## Pd₃CaGe₂ [P6/mmm]
DFT (r2SCAN) results
bulk modulus K: 117 GPa

## molybdenum sulfoselenide (MoSeS) [P-3m1]
r2SCAN+rVV10 results
bulk modulus K: 54 GPa

## PtCrV₆ [Amm2]
DFT (r2SCAN) results
bulk modulus K: 179 GPa

## AlTi₄Sb [C2/m]
DFT (r2SCAN) results
bulk modulus K: 123 GPa

## CdMgS₂ [P1]
DFT (r2SCAN) results
bulk modulus K: 58 GPa

## Zn₃PdRh₂ [Cmmm]
DFT (r2SCAN) results
bulk modulus K: 184 GPa

## Ir₂CoTe₆ [C2/m]
DFT (r2SCAN) results
bulk modulus K: 81 GPa

## SnCoLa₃ [Pm-3m]
DFT (r2SCAN) results
bulk modulus K: 52 GPa

## LYB (Li₆Y(BO₃)₃) [P2₁/c]
DFT (r2SCAN) results
bulk modulus K: 84 GPa

## V5NiPd4 [P4/mmm]
DFT (r2SCAN) results
bulk modulus K: 167 GPa

## Co₄FeSc [F-43m]
DFT (r2SCAN) results
bulk modulus K: 166 GPa

## Fe₄V₂GeSi [P4/mmm]
DFT (r2SCAN) results
bulk modulus K: 194 GPa

## Zn₄Zr₅Si₄ [I4/m]
DFT (r2SCAN) results
bulk modulus K: 128 GPa

## CaLiGe [Pnma]
DFT (r2SCAN) results
bulk modulus K: 40 GPa

## Au₂YbSi₂ [I4/mmm]
DFT (r2SCAN) results
bulk modulus K: 112 GPa

## Pd₅Ni₂La₅ [C2/m]
DFT (r2SCAN) results
bulk modulus K: 78 GPa

## Zr4Zn3 [P6/mmm]
DFT (r2SCAN) results
bulk modulus K: 103 GPa

## AuMgSrSi₂ [I-4m2]
DFT (r2SCAN) results
bulk modulus K: 74 GPa

## CuPt₃Sc₃Ge₂ [P-62m]
DFT (r2SCAN) results
bulk modulus K: 155 GPa

## Cu2AlF6 [Pnnm]
DFT (r2SCAN) results
bulk modulus K: 51 GPa

## Ga₃PtRh [Immm]
DFT (r2SCAN) results
bulk modulus K: 155 GPa

## half-Heusler yttrium platinum antimonide
DFT (r2SCAN) results
bulk modulus K: 108 GPa

## RuZnSn4 [I4/mcm]
DFT (r2SCAN) results
bulk modulus K: 92 GPa

## skutterudite Fe₄CeP₁₂
DFT (r2SCAN) results
bulk modulus K: 169 GPa
observed: bulk modulus = 162 GPa (filled skutterudite, high-pressure X-ray diffraction)